According to rev-vdW-DF2, Ta(N(CH3)2)2N adsorbed on N-terminated ε-TaN(10-11) has a net Bader charge on the adsorbate of -0.73 e, a work function change on adsorption (one adsorbate per 1.12 nm²) of -0.67 eV and a highest harmonic wavenumber of the adsorbate of 3022 cm-1.
At the r²SCAN+rVV10 level, benzotriazole adsorbed on bare C54-TiSi2(001) (adsorbed as the whole molecule, 0.64 per square nanometre) (remark: the thin slab distorts; the surface is metastable, as it has a lower form) shows a net Bader charge on the adsorbate of -1.20 e and a work function change on adsorption of -0.29 eV.
At the rev-vdW-DF2 level, C2 on N-precovered Ru(0001) (5.9 N/nm²) (slab cell with a surface area of 1.02 nm²) (remark: the layer rearranges into a higher form than its reference, and a lower one may exist) shows a net Bader charge on the adsorbate of -0.79 e, a work function change on adsorption of 0.11 eV and a highest harmonic wavenumber of the adsorbate of 1422 cm-1.
According to rev-vdW-DF2, incoming H atom adsorbed on Rh(111) with 4.0 CO per nm² already on the surface (slab cell with a surface area of 1.01 nm²) has a net Bader charge on the adsorbate of -0.14 e, a work function change on adsorption of 0.00 eV and a highest harmonic wavenumber of the adsorbate of 1141 cm-1.
According to rev-vdW-DF2, SiCl$_{2}$OCH(CH$_{2}$N(CH$_{3}$)$_{2}$)(CH$_{3}$) on Ni/Si-terminated NiSi(111) has a net Bader charge on the adsorbate of -0.16 e, a work function change on adsorption (one adsorbate per 1.54 nm²) of -0.52 eV and a highest harmonic wavenumber of the adsorbate of 3066 cm-1.
According to r²SCAN+rVV10, Ru(acac)3 adsorbed on amorphous Al2O3 with 7.2 OH per nm² (adsorbed as the whole molecule, 0.45 per square nanometre) (remark: partly dissociated, with a bond stretched by over 18%; one small patch, and a learned potential made the glass; the surface is metastable, as it has a lower form; a bond of the surface opens) has a net Bader charge on the adsorbate of -0.14 e, a vacuum level shift on adsorption of -1.02 eV and a magnitude of the adsorbate's Hirshfeld spin moment of 0.96 μB.
At the rev-vdW-DF2 level, NH$_{3}$ on O-precovered Mo(110) (10.7 O/nm²) (slab cell with a surface area of 1.12 nm²) (remark: the layer has a lower arrangement that the search missed) shows a net Bader charge on the adsorbate of 0.14 e, a work function change on adsorption of -0.67 eV and a highest harmonic wavenumber of the adsorbate of 3424 cm-1.
At the r²SCAN+rVV10 level, adsorbed Cl atom on the bare (10-10) surface of AlN (adsorbate surface density 1.08 × 10¹⁸ m⁻²) shows a net Bader charge on the adsorbate of -0.83 e, a vacuum level shift on adsorption of 0.67 eV and a magnitude of the adsorbate's Hirshfeld spin moment of 0.04 μB.
At the rev-vdW-DF2 level, CN adsorbed on Si-terminated NiSi2(111) shows a net Bader charge on the adsorbate of -0.84 e, a work function change on adsorption (one adsorbate per 1.15 nm²) of 0.77 eV and a highest harmonic wavenumber of the adsorbate of 2162 cm-1.
According to r²SCAN+rVV10, acetic acid adsorbed on α-cristobalite SiO2(101) with 2.4 OSiMe3 and 2.4 OH per nm² (adsorbed as the whole molecule, 0.61 per square nanometre) (remark: distant slab atoms move, so it may depend on the cell's size; one of several forms of this termination; at best metastable, as a reacted form is lower in r2SCAN+rVV10) has a net Bader charge on the adsorbate of -0.01 e and a vacuum level shift on adsorption of -0.19 eV.
At the rev-vdW-DF2 level, CHCHCCHCH* on Co/Si-terminated CoSi$_{2}$(110) shows a net Bader charge on the adsorbate of -2.26 e, a work function change on adsorption (one adsorbate per 1.21 nm²) of -0.58 eV and a highest harmonic wavenumber of the adsorbate of 3047 cm-1.
At the rev-vdW-DF2 level, cyclo[C(CH$_{2}$CH$_{3}$)CH$_{2}$CH$_{2}$CH$_{2}$CH$_{2}$]* on Ni(111) (remark: some starts fell apart, so it may be short-lived) shows a net Bader charge on the adsorbate of -0.09 e, a work function change on adsorption (one adsorbate per 0.85 nm²) of -1.05 eV and a highest harmonic wavenumber of the adsorbate of 3013 cm-1.
According to r²SCAN+rVV10, H2S adsorbed on GaN(10-10), with one OH on each top Ga and one H on each top N (coverage 1.01 per nm², intact) has a net Bader charge on the adsorbate of -0.01 e and a vacuum level shift on adsorption of 0.24 eV.
At the r²SCAN+rVV10 level, EtNH2 adsorbed on hydroxylated monoclinic ZrO2(-111), with 4.5 bridging OH per nm² (adsorbed as the whole molecule, 0.75 per square nanometre) shows a net Bader charge on the adsorbate of 0.05 e and a vacuum level shift on adsorption of -0.38 eV.
According to r²SCAN+rVV10, SiH2(NMe2)2 adsorbed on a free monolayer of MoS2 (adsorbed as the whole molecule, 0.72 per square nanometre) has a net Bader charge on the adsorbate of 0.03 e and a vacuum level shift on adsorption of -0.45 eV.
At the rev-vdW-DF2 level, Zr(cyclo[CCHCHCHCH])(CH3)2Cp adsorbed on Si-terminated ZrSi2(021) (axes c < a < b) shows a net Bader charge on the adsorbate of -1.05 e, a work function change on adsorption (one adsorbate per 1.53 nm²) of -1.12 eV and a highest harmonic wavenumber of the adsorbate of 3156 cm-1.